Simulation summary

compound, case, method, E_form [eV/atom]
ZnCl2, sheet, DFT (PBEsol), -1.16